Computed values

Crystal & Symmetry & Case & Functional & Remark & Substitutional energy [eV] \\
\hline
NbRu$_2$Cu & P4/mmm, #123 & substitutional Au on the Ru site (Au$_\text{Ru}$), 1 in 16 & DFT-r2SCAN & - & -0.1 \\
IrGe$_4$ & P3$_1$21, #152 & substitutional Au on the Ir site (Au$_\text{Ir}$), 1 in 6 & r2SCAN+rVV10 & - & 1.9 \\
Zn$_3$Ta$_2$O$_8$ & C2/c, #15 & substitutional Sb on the Zn site (Sb$_\text{Zn}$) (site 2 of 2), 1 in 6 & r2SCAN+D3(BJ)-ATM & doubtful: it includes the strain energy of another functional's geometry & 3.7 \\
open-framework silicon (Si24) & Cmcm, #63 & substitutional Rh (Rh$_\text{Si}$) (site 3 of 3), 1 in 36 & DFT-r2SCAN & - & 0.8 \\
ScCuOS & R$\bar{3}$m, #166 & substitutional Se on the O site (Se$_\text{O}$), 1 in 8 & DFT-HSE06 & doubtful: it includes the strain energy of another functional's geometry & 4.9 \\
Ag$_2$TlAlS$_4$ & I$\bar{4}$, #82 & substitutional In on the Al site (In$_\text{Al}$), 1 in 4 & DFT (LDA) & doubtful: it includes the strain energy of another functional's geometry & 1.5 \\
D022 Pd$_3$In & - & substitutional Li on the In site (Li$_\text{In}$), 1 in 8 & WC & doubtful: it includes the strain energy of another functional's geometry & 1.2 \\
MgCd$_3$Se$_4$ & P$\bar{4}$3m, #215 & substitutional P on the Se site (P$_\text{Se}$), 1 in 16 & PET-OMat-S (machine-learned potential) & - & 1.8 \\
Sr$_3$Hf$_2$O$_7$ & Ccce, #68 & substitutional S on the O site (S$_\text{O}$) (site 2 of 3), 1 in 14 & DFT-PBEsol & - & 2.3 \\
Nb$_2$In & I4/mmm, #139 & substitutional Ta on the Nb site (Ta$_\text{Nb}$), 1 in 18 & MACE-MPA-0 (machine-learned potential) & - & 0.1 \\
K$_2$PbZrTe$_4$ & P2/m, #10 & substitutional Lu on the Zr site (Lu$_\text{Zr}$), 1 in 4 & r2SCAN+rVV10 & doubtful & -0.8 \\
SrAg$_2$Al$_2$ & Cmme, #67 & substitutional Ge on the Al site (Ge$_\text{Al}$) (4-fold site), 1 in 12 & PET-MAD-S 1.6 (machine-learned potential) & - & 0.1 \\
Mg3N2 & Ia-3 & Pt substituting for Mg, 1 in 24 & DFT-HSE06 & - & 3.7 \\
γ-gallium selenide & R3m, #160 & substitutional Cr on the Ga site (Cr$_\text{Ga}$) (site 1 of 2), 1 in 14 & r2SCAN+rVV10 & - & 1.7 \\
La$_2$Au$_4$Ga$_3$Al & C222, #21 & substitutional Pd on the Au site (Pd$_\text{Au}$) (site 2 of 3), 1 in 12 & r2SCAN+SOC & doubtful: it includes the strain energy of another functional's geometry & -0.3 \\
ScInGa$_2$N$_4$ & C2/m, #12 & substitutional Si on the Ga site (Si$_\text{Ga}$), 1 in 8 & r2SCAN+rVV10 & - & 0.7 \\
wurtz-stannite Cu$_2$CdSiSe$_4$ & - & substitutional Au on the Cd site (Au$_\text{Cd}$), 1 in 4 & DFT-HSE06 & doubtful: it includes the strain energy of another functional's geometry & 2.1 \\
CaYNi$_2$As$_2$ & P$\bar{3}$m1, #164 & substitutional Na on the Ca site (Na$_\text{Ca}$), 1 in 4 & DFT-HSE06 & - & 1.9 \\
Ca$_4$Pd$_2$N & I4/mmm, #139 & substitutional P on the N site (P$_\text{N}$), 1 in 5 & optPBE-vdW & doubtful: it includes the strain energy of another functional's geometry & 1.4 \\
Rb$_2$NbCl$_6$ & Fm$\bar{3}$m, #225 & substitutional Br on the Cl site (Br$_\text{Cl}$), 1 in 24 & PET-OMat-S (machine-learned potential) & - & 0.5 \\
Ba2Bi2O7 & Imma & Cs substituting for Ba (site 2 of 2), 1 in 8 & DFT-r2SCAN & - & 5.3 \\
YScInN3 & C2 & Ti substituting for In (site 1 of 2), 1 in 6 & DFT (LDA) & doubtful: it includes the strain energy of another functional's geometry & -3.5 \\
SrAuAg$_2$ & R3m, #160 & substitutional Pd on the Ag site (Pd$_\text{Ag}$) (10-fold site), 1 in 16 & r2SCAN-L & doubtful: it includes the strain energy of another functional's geometry & -0.4 \\
Ta$_3$W$_{13}$ & Amm2, #38 & substitutional Hf on the Ta site (Hf$_\text{Ta}$) (next to 2 Ta and 6 W), 1 in 6 & DFT-HSE06 & - & 0.8 \\